{"compound": "Ag3TaSe4", "space_group": "I-42m", "method": "HSE06", "computed band gap [eV]": 1.69}